hexagonal WVN2 in #174
functional: PBEsol+DMFT
largest paramagnetic-state d-shell local moment at long times: 0.167 μB
maximum instantaneous local moment of a d shell: 1.707 μB
quasiparticle mass enhancement: 1.179

L10 NiFe in #123, uniaxially strained by -1.5% along [100]
functional: PBEsol+DMFT
largest paramagnetic-state d-shell local moment at long times: 2.193 μB
maximum instantaneous local moment of a d shell: 2.561 μB

alpha′-CoFe, (110) biaxial strain, ε = -1.2%
functional: PBEsol+DMFT
largest paramagnetic-state d-shell local moment at long times: 2.348 μB
maximum instantaneous local moment of a d shell: 2.639 μB

rhombohedral Al2Ni3As in #166
functional: PBEsol+DMFT
largest paramagnetic-state d-shell local moment at long times: 0.020 μB
maximum instantaneous local moment of a d shell: 0.965 μB
quasiparticle mass enhancement: 1.190

ZrRu2N3 in P4/mmm
functional: PBEsol+DMFT
largest paramagnetic-state d-shell local moment at long times: 0.680 μB
maximum instantaneous local moment of a d shell: 1.692 μB
quasiparticle mass enhancement: 1.444

corundum-type V2O3 in #167, (10-10)-plane biaxial strain: -3.6%, cell clamped out of plane
functional: PBEsol+DMFT
largest paramagnetic-state d-shell local moment at long times: 1.373 μB
maximum instantaneous local moment of a d shell: 1.975 μB
quasiparticle mass enhancement: 3.832

cubic NaCaCoH6 in #216
functional: PBEsol+DMFT
largest paramagnetic-state d-shell local moment at long times: 0.036 μB
maximum instantaneous local moment of a d shell: 1.181 μB

Zr4RuCu in Cmmm, -1% biaxial strain in the (100) plane
functional: PBEsol+DMFT
largest paramagnetic-state d-shell local moment at long times: 0.064 μB
maximum instantaneous local moment of a d shell: 1.476 μB
quasiparticle mass enhancement: 1.026